Calculations on GaCoFeCr (space group F-43m) with TASK yield a mean density of states in a window of roughly ±0.2 eV centred on E_F of 1.507 states/eV per atom, a mean carrier speed at the Fermi energy of 1.334 10⁵ m/s, a spin polarization near the Fermi level of -26.36 % and a largest single-site spin moment (m_max) of 2.611 Bohr magnetons.

With SG4, we obtain for a NiNbTa(100) slab (space group Fddd) (7.5 Å film) a mean density of states in a window of roughly ±0.2 eV centred on E_F of 1.138 states/eV per atom.

With MS-PBEl, we obtain for an Al2Cu2Ca(100) slab (space group P4/nmm) (8.3 Å film) (remark: doubtful) a mean density of states in a window of roughly ±0.2 eV centred on E_F of 0.512 states/eV per atom.

With MS-PBEl, we obtain for a 2D sheet of ReWS3Se (space group Cm) (2 layers) a mean density of states in a window of roughly ±0.2 eV centred on E_F of 0.474 states/eV per atom.

Calculations on a Ga2MoNb2(100) slab (space group P4/mbm) (13.5 Å film) with optB88-vdW yield a mean density of states in a window of roughly ±0.2 eV centred on E_F of 0.669 states/eV per atom.

With LDA, we obtain for a NiInGe(110) slab (space group F-43m) (8.4 Å film) a mean density of states in a window of roughly ±0.2 eV centred on E_F of 0.623 states/eV per atom.

Calculations on the (001) surface of ZrCoGe (space group P4/nmm) (12.8 Å film) with LDA yield a mean density of states in a window of roughly ±0.2 eV centred on E_F of 0.868 states/eV per atom.

With HSE06, we obtain for a V3Ti(001) slab (space group P4/nmm) (12.5 Å film) a mean density of states in a window of roughly ±0.2 eV centred on E_F of 1.162 states/eV per atom.